DFT results

| Compound | Space group | Theory | Remark | Result |
|---|---|---|---|---|
| Sr2RuIrO6 | R-3 | r²SCAN | - | elastic constant (C11) 294 GPa; elastic constant (C12) 171 GPa; elastic constant (C13) 137 GPa; elastic constant (C33) 248 GPa; elastic constant (C44) 73.6 GPa; elastic constant (C14) -4.5 GPa |
| cubic Ca12Be17O29 | F-43m | r²SCAN | - | elastic constant (C11) 201 GPa; elastic constant (C12) 68.6 GPa; elastic constant (C44) 65.9 GPa |
| Y2NiTiO6 | P21/c | r2SCAN+U | - | elastic constant (C11) 301 GPa; elastic constant (C12) 144 GPa; elastic constant (C13) 121 GPa; elastic constant (C22) 321 GPa; elastic constant (C23) 140 GPa; elastic constant (C33) 280 GPa |
| rhombohedral Ba2Au6InSi | R-3m | r²SCAN | - | elastic constant (C11) 108 GPa; elastic constant (C12) 55.6 GPa; elastic constant (C13) 56.5 GPa; elastic constant (C33) 87.1 GPa; elastic constant (C44) 20.9 GPa; elastic constant (C14) -9.2 GPa |
| monoclinic FeCr2Se4 | C2/m | r²SCAN | - | elastic constant (C46) -11.2 GPa |
| monoclinic SnSbSe4 | C2/m | r2SCAN+rVV10 | - | elastic constant (C11) 34.5 GPa; elastic constant (C12) 11.5 GPa; elastic constant (C13) 15.6 GPa; elastic constant (C22) 97.0 GPa; elastic constant (C23) 36.3 GPa; elastic constant (C33) 88.0 GPa |
| orthorhombic ordered Ba0.5Sr0.5Sn | Cmcm | r²SCAN | - | elastic constant (C11) 68.0 GPa; elastic constant (C12) 19.1 GPa; elastic constant (C13) 22.0 GPa; elastic constant (C22) 47.2 GPa; elastic constant (C23) 14.1 GPa; elastic constant (C33) 75.5 GPa |
| orthorhombic ordered InAs0.25P0.75 | Amm2 | r2SCAN+rVV10 | - | elastic constant (C44) 43.7 GPa; elastic constant (C55) 43.6 GPa; elastic constant (C66) 20.8 GPa |
| monoclinic Hf2TiNi2Rh2As4 | Pm | r²SCAN | - | elastic constant (C46) 2.6 GPa |
| rhombohedral CaIn2TiO6 | R3 | r²SCAN | - | elastic constant (C15) 12.0 GPa |
| monoclinic Ca4SnSe5 | C2/m | r2SCAN+rVV10 | - | elastic constant (C44) 29.7 GPa; elastic constant (C55) 37.7 GPa; elastic constant (C66) 48.3 GPa; elastic constant (C15) -6.0 GPa; elastic constant (C25) -10.6 GPa; elastic constant (C35) 15.7 GPa |
| monoclinic Ca3Ni2Si4 | C2/m | r²SCAN | - | elastic constant (C11) 114 GPa; elastic constant (C12) 51.5 GPa; elastic constant (C13) 54.2 GPa; elastic constant (C22) 165 GPa; elastic constant (C23) 60.3 GPa; elastic constant (C33) 132 GPa |
| triclinic ZnGa6Sn | P-1 | r²SCAN | - | elastic constant (C11) 112 GPa; elastic constant (C12) 36.5 GPa; elastic constant (C13) 52.2 GPa; elastic constant (C22) 96.4 GPa; elastic constant (C23) 42.2 GPa; elastic constant (C33) 72.4 GPa |
| tetragonal Sc4AuZn3 | P4/mmm | r²SCAN | - | elastic constant (C11) 176 GPa; elastic constant (C12) 28.1 GPa; elastic constant (C13) 69.0 GPa; elastic constant (C33) 129 GPa; elastic constant (C44) 71.5 GPa; elastic constant (C66) 31.2 GPa |
| spinel tricobalt tetraoxide | - | r2SCAN+U | - | elastic constant (C11) 302 GPa; elastic constant (C12) 179 GPa; elastic constant (C44) 113 GPa |
| monoclinic Bi2SnS4 | C2/m | r2SCAN+rVV10 | - | elastic constant (C46) 3.2 GPa |
| tetragonal ordered Cd0.5Zn0.5GeP2 | I-4 | r²SCAN | - | elastic constant (C11) 122 GPa; elastic constant (C12) 55.6 GPa; elastic constant (C13) 59.0 GPa; elastic constant (C33) 117 GPa; elastic constant (C44) 60.4 GPa; elastic constant (C66) 58.6 GPa |
| SrCoO3 | Cmc21 | r2SCAN+U | - | elastic constant (C11) 224 GPa; elastic constant (C12) 82.9 GPa; elastic constant (C13) 81.1 GPa; elastic constant (C22) 234 GPa; elastic constant (C23) 65.3 GPa; elastic constant (C33) 236 GPa |
| tetragonal Sr2NbVO6 | I4/m | r2SCAN+U | - | elastic constant (C16) -1.9 GPa |
| monoclinic SrCa2VF8 | P2/m | r2SCAN+U | - | elastic constant (C46) 2.4 GPa |
| Zr3N2 | R-3m | r²SCAN | - | elastic constant (C11) 383 GPa; elastic constant (C12) 93.5 GPa; elastic constant (C13) 113 GPa; elastic constant (C33) 358 GPa; elastic constant (C44) 79.5 GPa; elastic constant (C14) -36.8 GPa |
| CaZr2N3 | Immm | r²SCAN | - | elastic constant (C11) 199 GPa; elastic constant (C12) 73.8 GPa; elastic constant (C13) 66.1 GPa; elastic constant (C22) 360 GPa; elastic constant (C23) 138 GPa; elastic constant (C33) 287 GPa |
| monoclinic Mn2As3 | C2/m | r²SCAN | - | elastic constant (C44) 38.8 GPa; elastic constant (C55) 33.7 GPa; elastic constant (C66) 47.0 GPa; elastic constant (C15) 10.5 GPa; elastic constant (C25) -8.5 GPa; elastic constant (C35) -7.6 GPa |
| SiP2O7 | P63/m | r²SCAN | - | elastic constant (C11) 182 GPa; elastic constant (C12) -5.5 GPa; elastic constant (C13) 53.9 GPa; elastic constant (C33) 371 GPa; elastic constant (C44) 48.4 GPa |
| Rh3S8 | R-3 | r²SCAN | - | elastic constant (C15) 0.1 GPa |
| rhombohedral MnTeF2 | R-3m | r2SCAN+U+rVV10 | elastically unstable | elastic constant (C11) 80.2 GPa; elastic constant (C12) 56.3 GPa; elastic constant (C13) 6.0 GPa; elastic constant (C33) 21.1 GPa; elastic constant (C44) -3.4 GPa; elastic constant (C14) 0.3 GPa |
| orthorhombic La2CuGe3 | Fmmm | r²SCAN | - | elastic constant (C44) 60.2 GPa; elastic constant (C55) 63.5 GPa; elastic constant (C66) 59.6 GPa |
| hexagonal GdRh3B2 | P6/mmm | r²SCAN | - | elastic constant (C11) 371 GPa; elastic constant (C12) 101 GPa; elastic constant (C13) 210 GPa; elastic constant (C33) 214 GPa; elastic constant (C44) 109 GPa |
| MgSc3Zr2N6 | C2/m | r²SCAN | - | elastic constant (C11) 438 GPa; elastic constant (C12) 112 GPa; elastic constant (C13) 116 GPa; elastic constant (C22) 451 GPa; elastic constant (C23) 97.8 GPa; elastic constant (C33) 430 GPa |
| orthorhombic Sm2ReC2 | Pnma | r²SCAN | - | elastic constant (C11) 225 GPa; elastic constant (C12) 59.7 GPa; elastic constant (C13) 78.9 GPa; elastic constant (C22) 273 GPa; elastic constant (C23) 66.3 GPa; elastic constant (C33) 192 GPa |
| orthorhombic Ba2YInO5 | Cmc21 | r²SCAN | - | elastic constant (C11) 180 GPa; elastic constant (C12) 75.3 GPa; elastic constant (C13) 41.2 GPa; elastic constant (C22) 194 GPa; elastic constant (C23) 83.1 GPa; elastic constant (C33) 93.7 GPa |
| tetragonal YNi4B2 | P42/mnm | r²SCAN | - | elastic constant (C11) 292 GPa; elastic constant (C12) 150 GPa; elastic constant (C13) 160 GPa; elastic constant (C33) 300 GPa; elastic constant (C44) 120 GPa; elastic constant (C66) 143 GPa |